- a-HfO2 slab with 6.7 surface OH per nm², reaction HfCl4 → HfCl3* + Cl* at a full inhibitor layer of pinacolborane (bound by HBpin + H* → BC6H12O2* + H2; 3.3 per nm²), 1.19 nm² supercell, gas pressure 10 Pa: transition-state theory on r²SCAN+rVV10 (remark: not checked against measurements; from a constrained structure, not a true saddle; one patch of a glass that a learned potential made; the final products' energy is unknown; the top may be a constrained point on the way into the layer; with estimated vibrations) log10 of the net rate per site in s⁻¹ at 150 °C, for this reaction in the absence of competing ones -34.7, log10 of the net rate per site in s⁻¹ at 250 °C, for this reaction in the absence of competing ones -28.3, log10 of the net rate per site in s⁻¹ at 350 °C, for this reaction in the absence of competing ones -23.9
- clean Ru(0001) surface, reaction [C3H4F3S]* + Hf(NMe2)4 → NMe2* + [C3H4F3S]Hf(NMe2)3 (Hf(NMe2)4 = tetrakis(dimethylamido)hafnium) at a full inhibitor layer of CF3C2H4SH (bound by CF3C2H4SH → C3H4SF3* + ½ H2; 5.7 per nm²), less one molecule per cell,, cell footprint 1.57 nm²: r²SCAN+rVV10 (remark: not checked against measurements; a surface atom is drawn up, over an unknown barrier; from a constrained structure, not a true saddle; the reference layer relaxed to a lower form) transition-state energy relative to the separated reactants 4.83 eV, barrier height measured from the adsorbed state 5.41 eV
- TiN(100) (clean surface), reaction LaCp3 → C15H14La* + H* (by C-H scission, on the surface's metal atoms; LaCp3 = tris(cyclopentadienyl)lanthanum), 1.16 nm² supercell, gas pressure 10 Pa: transition-state theory on optB88-vdW//r²SCAN+rVV10 (remark: r2SCAN+rVV10 missed its lab check on sticking probabilities) activation energy of the reaction from the adsorbed state, from the local Arrhenius slope at 250 °C 1.02 eV, log10 of the rate constant from the adsorbed state in s⁻¹ at 250 °C 3.8, lg(k_rev/s⁻¹), T = 250 °C 2.4, lg of the reactive collision probability at the surface at 250 °C -3.2
- wurtzite CoO(0001) with 5.7 bridging OH per nm² (a model of cobalt's native oxide), carrying the product of MoOF4 → MoOF3* + F*, reaction MoOF3* + H2 → MoHOF2* + HF, 1.40 nm² supercell, gas pressure 10 Pa: transition-state theory on rev-vdW-DF2//r²SCAN+rVV10 (remark: not checked against measurements; a lower path may exist; a spin crossing wasn't calculated; the precursor's own reaction is doubtful; the products lie above the transition state; the saddle covers only part of the step; this method nearly closes the oxide's gap) activation energy of the reaction from the adsorbed state, from the local Arrhenius slope at 250 °C 1.06 eV, log10 of the rate constant from the adsorbed state in s⁻¹ at 250 °C 1.6, lg of the reactive collision probability at the surface at 250 °C -14.7
- a-SiO2 slab with 4.1 surface OH per nm², hydridodimethylaluminium adsorbed, cell footprint 1.45 nm²: transition-state theory on HSE06-D3(BJ)//r²SCAN+rVV10 (remark: not checked against measurements; one patch of a glass that a learned potential made; the slab has a lower form) Arrhenius E_des for intact molecular desorption at 250 °C 1.27 eV, log10 of the molecular desorption rate constant in s⁻¹ at 150 °C 3.0, log10 of the molecular desorption rate constant in s⁻¹ at 250 °C 5.9, log10 of the molecular desorption rate constant in s⁻¹ at 350 °C 7.9, log10 of the molecular desorption rate constant in s⁻¹ at 450 °C 9.3
- clean W(110) surface, reaction MoOF4 → MoOF3* + F* at a full inhibitor layer of butanethiol (bound by BuSH → C4H9S* + ½ H2; 6.1 per nm²), 1.48 nm² supercell, gas pressure 10 Pa: transition-state theory on rev-vdW-DF2//r²SCAN+rVV10 (remark: not checked against measurements; from a constrained structure, not a true saddle; the adsorbed precursor is ionized, so this holds only at about one per cell; the top may be a constrained point on the way into the layer; with estimated vibrations) activation energy of the reaction from the adsorbed state, from the local Arrhenius slope at 400 °C 2.11 eV, log10 of the rate constant from the adsorbed state in s⁻¹ at 400 °C -3.6
- a-Al2O3 slab with 7.2 surface OH per nm², MoO2Cl2 adsorbed on a full inhibitor layer of (dimethylamino)dimethyl(octyl)silane (bound by SiMe2(nOct)(NMe2) + H* → SiC10H23* + C2H7N; 2.7 per nm²), less one molecule per cell,, 1.11 nm² supercell, gas pressure 10 Pa: transition-state theory on rev-vdW-DF2//r²SCAN+rVV10 (remark: not checked against measurements; it binds more strongly between the inhibitors; one patch of a glass that a learned potential made; rates may be too high at low temperature; the slab has a lower form; with estimated vibrations) lg θeq for molecular adsorption at 400 °C, with no reactions considered -10.0
- native oxide of molybdenum, modeled as amorphous MoO3 with 4.1 OH per nm², reaction Ru(EtCp)2 → C14H17Ru* + H* (by C-H scission, and then H2O leaves to the gas; Ru(EtCp)2 = bis(ethylcyclopentadienyl)ruthenium) at a full inhibitor layer of (dimethylamino)trimethylsilane (bound by SiMe3(NMe2) + H* → SiC3H9* + C2H7N; 2.7 per nm²), 1.46 nm² supercell, gas pressure 10 Pa: transition-state theory on HSE06-D3(BJ)//r²SCAN+rVV10 (remark: not checked against measurements; from a constrained structure, not a true saddle; one patch of a glass that a learned potential made; with estimated vibrations) activation energy of the reaction from the adsorbed state, from the local Arrhenius slope at 250 °C 1.75 eV, log10 of the rate constant from the adsorbed state in s⁻¹ at 250 °C -3.3
- Si(100)-(2×1), with one NH2 and one H on each dimer, and every NH2 on the same side of the row, reaction Si-H* + Ru(tmm)(CO)3 → Si-Ru(CO)3(tmm·H)* (Ru(tmm)(CO)3 = tricarbonyl(trimethylenemethane)ruthenium) at a full inhibitor layer of butanethiol (bound by BuSH + NH2* → C4H9S* + NH3; 3.4 per nm²), less one molecule per cell,, 1.18 nm² cell: HSE06-D3(BJ)//r²SCAN+rVV10 (remark: not checked against measurements) energy change of reaction from isolated reactants to adsorbed products -0.27 eV
- clean Co(0001) surface, reaction Ru(EtCp)2 → Ru(EtCp)* + EtCp* (Ru(EtCp)2 = bis(ethylcyclopentadienyl)ruthenium) at a full inhibitor layer of trimethoxy(propyl)silane (bound by Si(nPr)(OMe)3 → SiC6H15O3* + ½ H2; 1.4 per nm²), cell footprint 1.47 nm²: r²SCAN+rVV10 (remark: not checked against measurements; from a constrained structure, not a true saddle) transition-state energy relative to the separated reactants 0.14 eV, barrier height measured from the adsorbed state 1.07 eV, shift of the transition-state energy by the inhibitor, inhibited less uninhibited surface, each at its best site 0.75 eV
- clean Mo(110) surface, H2 adsorbed on a full inhibitor layer of iodoethane (bound by EtI → C2H5* + I*; 2.6 per nm²), cell footprint 1.54 nm²: optB88-vdW//r²SCAN+rVV10 (remark: r2SCAN+rVV10 missed its lab check on layers' densities and losses) molecular adsorption energy (negative if bound) -0.08 eV
- clean Cu(111) surface, reaction Hf(NMe2)4 → Hf(NMe2)3* + NMe2* (Hf(NMe2)4 = tetrakis(dimethylamido)hafnium) at a full inhibitor layer of butyltrihydroxysilane (bound by Si(nBu)(OH)3 → SiC4H11O3* + ½ H2; 5.4 per nm²), cell footprint 1.48 nm²: r²SCAN+rVV10 (remark: not checked against measurements; a surface atom is drawn up, over an unknown barrier; from a constrained structure, not a true saddle; its electronic state is in doubt; the reference layer relaxed to a lower form) transition-state energy relative to the separated reactants 3.37 eV, barrier height measured from the adsorbed state 3.92 eV